At the r2SCAN+rVV10 level, an inhibitor layer of trimethoxy(propyl)silane (bound by Si(nPr)(OMe)3 → SiC5H13O2* + CH3O*) on bare TiSi2 (C54) (001) (supercell area of 1.57 nm²) (remark: this method missed its lab check on layers' densities and losses; sensitive to the site; the slab has a lower form) shows an incremental reaction energy per molecule from 0 to 0.6 molecules per nm² of -2.63 eV, an incremental reaction energy per molecule from 0.6 to 1.3 molecules per nm² of -2.70 eV and an incremental reaction energy per molecule from 1.3 to 1.9 molecules per nm² of -1.31 eV.
According to rev-vdW-DF2, the band of the antisymmetric C-H stretch of CH3 bonded to N (the 3rd highest in wavenumber of 3 such; 4 modes per cell) at the reacting site after the step O-H* + Hf(NEtMe)4 → O-Hf(NEtMe)3* + HNEtMe on Ge(100)-(2×1), with one OH and one H on each dimer, and every OH on the same side of the row (1.3 nm² cell) (remark: the product may have lower forms) has an intensity-weighted band centre (harmonic) of 2908 cm^-1.
According to RPBE + harmonic transition-state theory on rescaled r2SCAN geometries and vibrations, C migration by the interstitial mechanism in CoAl in Pm-3m (under 1 bar each of CH4 and H2, as if the solution stayed dilute and no compound formed) (remark: not checked against measurements; run without spin, though r2SCAN would give the crystal moments) has a common logarithm of the permeability coefficient in atoms per metre per second at 100 °C of -39.6, a common logarithm of the permeability coefficient in atoms per metre per second at 400 °C of -9.6 and a common logarithm of the permeability coefficient in atoms per metre per second at 800 °C of 4.6.
At the r2SCAN level, interstitial F at the Σ5 (310)[001] symmetric tilt grain boundary in CsCl-type NiAl (most stable site, one solute atom per 0.78 nm²) shows a nearest Al neighbour distance from the F solute of 1.87 angstrom and a Voronoi volume of the F solute of 11.4 Å^3.
At the optB88-vdW//rev-vdW-DF2 level, the dissociation of adsorbed Br2 to 2 adsorbed Br atoms on the Si termination of tetragonal MoSi2(112) (remark: the same calculation in rev-vdW-DF2 missed its lab check; the path may rise further; only an estimate, as no saddle converged) shows an ETS − EIS, with the adsorbed reactant as initial state of 0.02 eV and a transition-state energy referenced to the vapor-phase reactant of -1.47 eV.
At the r2SCAN level, an O atom (neighbours Zn at 1.93 Å (which has 4 O), Zn at 1.97 Å (4 O), Ga at 1.99 Å (3 O), Zn at 2.28 Å (5 O); 2.59 Å from the defect) at an O vacancy (charge +1; the missing O was bonded to 1 Ga and 2 Zn; nearest metals Ga at 1.7 Å, Zn at 2.0 Å, Zn at 2.3 Å, Ga at 3.2 Å and Ga at 3.5 Å) in Ga-Zn-O in the amorphous phase (Ga:Zn at. ratio 1:2) (remark: not checked against measurements; a learned potential made the glass; this form is never the stable one in HSE06) shows a ¹⁷O isotropic hfcc of -58.6 MHz, a principal ¹⁷O HFCC (smallest in magnitude) of -46.6 MHz, a ¹⁷O hyperfine tensor eigenvalue of second-largest magnitude of -46.7 MHz and a principal ¹⁷O HFCC (largest in magnitude) of -82.4 MHz.
According to transition-state theory on PBE0-D3(BJ), the gas-phase reaction BH2I → BH + HI (remark: not checked against measurements; the saddle lies below the separated products) has a base-10 logarithm of the high-pressure limiting rate constant (in s⁻¹) at 200 °C of -31.6, a base-10 logarithm of the high-pressure limiting rate constant (in s⁻¹) at 300 °C of -23.2 and a base-10 logarithm of the high-pressure limiting rate constant (in s⁻¹) at 400 °C of -17.5.
At the rev-vdW-DF2 level, CH2N* dissociation to CH2* + N* on Ni-terminated δ-Ni2Si(100) (cell axes ordered b < a < c) (remark: this method missed its lab check) shows an ETS − EIS, with the adsorbed reactant as initial state of 1.39 eV.